formula; symmetry; case; theory; remark; result
reaction Rh(hfac)(CO)2* → Rh(hfac)(CO)* + CO* on Rh(111); -; hfac: hexafluoroacetylacetonate; rev-vdW-DF2; -; "Rh-C bond length in the transition state (breaking bond) 2.93 Å; TS imaginary mode frequency with a frozen slab (absolute value) 157 cm^-1; q_ads(TS), net Bader charge -0.85 e; ΔZPE‡ (forward) -0.03 eV"
β-ZrF4(100) with one added ZrF4 unit; -; reaction Zr(TMEDA)* + 4 F* → ZrF4(TMEDA)(g) (TMEDA = tetramethylethylenediamine) at the added Zr atom (originally bonded to 6 F), 1.54 nm² cell; ωB97M-V//r2SCAN+rVV10; not checked against measurements; desorption energy of the etching product 2.87 eV
elementary step CHCHCHCHCH* + O* → CHCHCHCCH* + OH* on Cu(111); -; -; rev-vdW-DF2; not checked against measurements; reaction energy relative to isolated adsorbed species, without coadsorbate interactions -0.13 eV
alpha-Al2O3; R-3c; Cr on Al's site, net spin 1 μB at charge +2 and 2 μB at charge +1; r²SCAN; such values missed their lab check; "accepting-mode phonon energy ħΩ for charge state +2, along the +2/+1 configuration coordinate 62 meV; lattice relaxation energy in charge state +1, starting from the relaxed structure of charge state +2 1.02 eV; Huang-Rhys parameter for charge state +1, from the relaxed geometry of charge state +2 13; accepting-mode phonon energy ħΩ for charge state +1, along the +2/+1 configuration coordinate 66 meV; PL band width W(0 K) for electron capture by the +2 state 0.71 eV"
amorphous InGaZnO4; -; "O atom (bonded to 2 In and 2 Ga; 3.66 Å from the defect) at an O vacancy holding one H (charge +1; as H on metal; the missing O was bonded to 3 In and 1 Ga; nearest metals In at 1.9 Å, In at 2.1 Å, Ga at 2.4 Å, In at 2.4 Å and Ga at 3.3 Å)"; r²SCAN; "not checked against measurements; a learned potential made the glass; includes a lasting rearrangement of the glass; without the cell's charged background, about 0.2 eV higher per unit of positive charge; with the core hole its sign may differ"; "ΔE_B(O 1s, initial state) with respect to the pristine-film O average 0.06 eV; initial-state contribution to the O 1s binding energy shift, referenced to the same atom with no defect present -0.13 eV"
I2/IrSi(011), Si-terminated, axes b < a < c; -; -; RPBE//rev-vdW-DF2; "the same calculation in rev-vdW-DF2 missed its lab check; some starts fell apart, so it may be short-lived"; "binding energy to the surface (negative if bound) -0.56 eV; energy of formation from HI(g) and H2(g) -0.49 eV"
AlN; -; molybdenum interstitial defect; r²SCAN; the guest may have taken a host atom's site; "minimum Mo–N interatomic distance in charge state +5 1.81 Å; minimum Mo–N interatomic distance in charge state +4 1.91 Å"
TaCl4* → TaCl3* + Cl* on the N-terminated ε-TaN(10-11) surface; -; -; r2SCAN+rVV10//rev-vdW-DF2; this method puts whole depositions too far uphill; reaction energy relative to isolated adsorbed species, without coadsorbate interactions -0.73 eV
amorphous TiO2 with 4.1 OH per nm²; -; reaction OH* + AcOH → OAc* + H2O (AcOH = acetic acid), 1.46 nm² cell; optB88-vdW//r2SCAN+rVV10; "r2SCAN+rVV10 missed its lab check on barriers; one patch of a glass that a learned potential made"; "activation barrier relative to the adsorbed state 0.23 eV; TS energy relative to separated reactants -1.05 eV"
Bi-doped 4H-SiC (P6₃mc, 1.56% of Si sites substituted, 7.6×10²⁰ cm⁻³); -; neutral dopant in a periodic supercell, quasi-cubic site with 4 C neighbors, undoped r2SCAN lattice parameters, 3m site symmetry, without SOC; LAK on r2SCAN geometries; "not checked against measurements; another form is close in energy, and other methods may prefer it"; "doping-induced energy shift of the lowest sublevel of the split minority-spin conduction band minimum -0.418 eV; spectral weight of the lowest level of the split conduction band edge (minority spin) 11 %; ΔE_CBM (doped − undoped, 2nd-lowest sublevel, minority spin) -0.046 eV; minority-spin spectral weight carried by the second-lowest level arising from the splitting of the conduction band minimum (CBM) 66 %; shift on doping of the third-lowest level into which the conduction band edge splits (minority spin) 0.060 eV; spectral weight of the third-lowest level into which the conduction band edge splits (minority spin) 18 %"
C2H6(a) → 2 CH3(a) over Ru(10-15); -; -; harmonic transition-state theory on optB88-vdW//rev-vdW-DF2; the same calculation in rev-vdW-DF2 missed its lab check on barriers; "base-10 logarithm of the forward reaction rate constant in s⁻¹ at 200 °C -2.1; base-10 logarithm of the forward reaction rate constant in s⁻¹ at 300 °C 0.5; base-10 logarithm of the forward reaction rate constant in s⁻¹ at 400 °C 2.4; base-10 logarithm of the per-site reverse rate constant in s⁻¹ at 300 °C and unit coverages -4.6; log10 of the reactive uptake coefficient per gas-surface collision at T = 300 °C -10.0"
2H-MoSe2; P63/mmc; B on Mo's site; r2SCAN+rVV10; the spin is unsure; "unpaired electron count at charge +1 0.0; unpaired electron count at charge -2 1; local magnetic moment on the B atom in charge state -2, within its PAW sphere 0.00 μB"
orthorhombic Hf0.5Zr0.5O2 MIM structure with W(001) electrodes; -; "W atom (bonded to 1 O at 2.25 Å, 8 W at 2.60 to 3.35 Å and 1 Hf at 3.37 Å; in the electrode's outer plane that the polarization points towards) in a stack"; r²SCAN; one small model of the interface; ground-state QTAIM charge of W -0.11 e
(101) surface of α-cristobalite SiO2 with a single-silanol density of 4.9 nm⁻²; -; "surface O atom (bonded to Si, and to Hf of the adsorbate; 0.3 Å below the adsorbate-free surface's top heavy atom) beside the adsorbed product of the step O-HfCl3* + tBuOH → O-HfCl2(OtBu)* + HCl (earlier: HfCl4 binds at O-H and loses Cl as HCl), surface coverage 0.61 nm⁻²"; r2SCAN+rVV10; the product may have lower forms; "oxygen–silicon bond length 1.61 Å; O–Hf(ads) bond length 1.93 Å"
Ge; Fd-3m; shear displacement of 1/2[1-10] across the (111) slip plane, shuffle set, free-hole concentration of 2×10²⁰ cm⁻³; r²SCAN; -; Burgers vector magnitude of the slip 4.014 Å
the gas-phase dissociation AlMeCl → AlCl + CH3; -; -; ωB97M-V//ωB97X-D3(BJ); not checked against measurements; dissociation energy at 0 K 1.32 eV